Calculated properties

Formula & Symmetry & Theory & Field gradient Vzz (Pt) [×10²¹ V/m²] & Field gradient's asymmetry (Pt) \\
\hline
rhombohedral Sr$_{2}$Rh$_{3}$Pt & R$\bar{3}$m & DFT-r2SCAN & -23.4 & 0.00 \\